First-principles data

The titanium-vacancy pair (Ti(Ga)–V(O)) in β-gallia in #12 (mean bond lengths 2.00 Å to the 6 O neighbours of the Ga site and 2.01 Å to the 4 Ga neighbours of the O site, net magnetization 0 μB at charge +3 and 1 μB at charge +2) was studied in HSE06 (remark: one charge is never the lowest (negative U); the pair isn't bound at some charges), where its triple donor level (3+/2+) above Ev equals 2.86 eV and its triple donor level (3+/2+) below Ec equals 1.35 eV. Within ωB97M-V/SMD//B3LYP-D4, the first transition state in the aqueous cleavage of the In-O bond of In(OH)2(H2O)-OSi(OH)3 (a cluster model of a silicate of In) by HF (3 further explicit waters, etchant at 1 mol/L, a path on which the metal first binds the new group; at this point: In-F forms) is found to have a forming-bond In–F Wiberg index of 0.14.